Simulation summary

cubic GdKFr2Br6 [Fm-3m] | r2SCAN+rVV10 | Gd-site μ_spin magnitude (incl. SOC) 6.93 μB | net spin moment with SOC 6.97 μB per formula unit